DFT results

Fe3Zn (Pm-3m) by optB86b-vdW → magnetic moment per atom 1.75 μ_B/atom
monoclinic Cu2MnSiS3Te (Cm, monoclinic) by DFT-PBEsol (remark: not the ground state) → magnetic moment per atom 0.62 μ_B/atom
trigonal lithium thallium molybdenum fluoride LiTlMoF6 (P312, trigonal) by DFT (LDA) → magnetic moment per atom 0.22 μ_B/atom
Cs2KMoI6 (Fm-3m) by DFT-PBEsol → magnetic moment per atom 0.30 μ_B/atom
cubic intermetallic Fe2Rh (Fd-3m, cubic) by v2-sregTM → magnetic moment per atom 1.47 μ_B/atom
rhombohedral intermetallic Ru5Al2 (R-3m, rhombohedral), keeping the Fe5Al2 lattice by DFT (LDA) → magnetic moment per atom 0.11 μ_B/atom
hexagonal intermetallic CrNi5 (P-62m, hexagonal) by LDA (VWN) → magnetic moment per atom 0.00 μ_B/atom
rhombohedral copper chromium bromide Cu2CrBr6 (R-3, rhombohedral), keeping the Cu2MoBr6 lattice by HLE17 → magnetic moment per atom 0.22 μ_B/atom
hexagonal CeSH (P6_3/mmc, hexagonal) by DFT (LDA) → magnetic moment per atom 0.30 μ_B/atom
NiO (R-3m), -2.25% uniaxial strain along [11-20], other dimensions held by DFT-PBEsol → magnetic moment per atom 0.00 μ_B/atom
tetragonal intermetallic Ti3Cu4 (I4/mmm, tetragonal), +2% isotropic strain within the (001) plane by DFT-PBEsol → magnetic moment per atom 0.04 μ_B/atom
CsCl-type CoSi (Pm-3m) by DFT (LDA) → magnetic moment per atom 0.26 μ_B/atom